* tetragonal EuRu2Si2 in I4/mmm: r2SCAN+U mean spins with what they induce (Eu) 7.14 μB
* cubic CrRh3Se4 in P-43m: DFT-r2SCAN (remark: With all its spins parallel, the crystal lies 3.5 meV per spin above this order in r2SCAN, which is far more than in the model. So its spins don't follow the model, and none of these values can be relied on) mean spins with what they induce (Cr) 1.03 μB
* HfTiZn3 in Cmcm: DFT-r2SCAN mean spins with what they induce (Ti) 0.66 μB
* monoclinic AgCrO2F2 in P21/m: r2SCAN+U mean spins with what they induce (Cr) 1 μB
* EuPb in P4/mmm: r2SCAN+U mean spins with what they induce (Eu) 7.11 μB
* rhombohedral NaCa3OsO6 in R-3c: DFT-r2SCAN mean spins with what they induce (Os) 2.91 μB
* tetragonal CaCoN in P42/mmc: DFT-r2SCAN mean spins with what they induce (Co) 1.37 μB
* orthorhombic Li5NiCl8 in Cmmm: r2SCAN+U mean spins with what they induce (Ni) 1 μB
* Na2CuCl4 in C2/m: r2SCAN+U mean spins with what they induce (Cu) 1 μB
* cubic TiTaZn4 in F-43m: DFT-r2SCAN (remark: With all its spins parallel, the crystal lies 23 meV per spin above this order in r2SCAN, which is far more than in the model. So its spins don't follow the model, and none of these values can be relied on) mean spins with what they induce (Ti) 0.99 μB, mean spins with what they induce (Ta) 0.74 μB
* trigonal Li2EuSiO4 in P3121: r2SCAN+U mean spins with what they induce (Eu) 7 μB
* YMg5 in P4/mmm: DFT-r2SCAN mean spins with what they induce (Y) 0.49 μB
* monoclinic Ag2Cr2AsS6 in C2/m: DFT-r2SCAN mean spins with what they induce (Cr) 2.5 μB
* monoclinic Ti4TaFe in C2/m: DFT-r2SCAN mean spins with what they induce (Fe) 0.47 μB
* tetragonal EuFe2As2 in I4/mmm: r2SCAN+U mean spins with what they induce (Eu) 7.06 μB, mean spins with what they induce (Fe) 2.93 μB
* tetragonal ordered Na0.5Li0.5FeP in P4mm: DFT-r2SCAN mean spins with what they induce (Fe) 2.67 μB
* VMnSi4 in C2/m: DFT-r2SCAN mean spins with what they induce (Mn) 0.67 μB
* monoclinic Sr3ZnIrO6 in C2/c: DFT-r2SCAN mean spins with what they induce (Ir) 1 μB
* Ca2AgTeO6 in P1: DFT-r2SCAN mean spins with what they induce (Ag) 1 μB
* rhombohedral La2ZnRhO6 in R-3: DFT-r2SCAN mean spins with what they induce (Rh) 1 μB
* trigonal KLiTcCl6 in P-31c: r2SCAN+rVV10 mean spins with what they induce (Tc) 3 μB
* hexagonal Y3AlVS7 in P63: DFT-r2SCAN mean spins with what they induce (V) 2.82 μB
* monoclinic LiLa2ReO6 in P21/c: DFT-r2SCAN mean spins with what they induce (Re) 2 μB
* triclinic C10H8CuN2O6PV in P-1: r2SCAN+rVV10 mean spins with what they induce (Cu) 1 μB
* trigonal BaCr(PO4)2 in P-3: r2SCAN+U mean spins with what they induce (Cr) 2 μB
* rhombohedral Ag2Mn3Br8 in R-3m: r2SCAN+U+rVV10 mean spins with what they induce (Mn) 5 μB
* half-Heusler NbCoSb in F-43m: DFT-r2SCAN mean spins with what they induce (Co) 0.98 μB
* monoclinic NiGa2Cl8 in C2/c: r2SCAN+U+rVV10 mean spins with what they induce (Ni) 2 μB
* tetragonal FeV2O6 in P42nm: DFT-r2SCAN mean spins with what they induce (Fe) 4.73 μB
* rhombohedral Na2TlMnI6 in R3: DFT-r2SCAN mean spins with what they induce (Mn) 4.05 μB
* bobjonesite (VO(SO4)·3H2O): r2SCAN+U+rVV10 mean spins with what they induce (V) 1 μB
* Zr3Cr2Mn7 in R-3m: DFT-r2SCAN mean spins with what they induce (Cr) 3.09 μB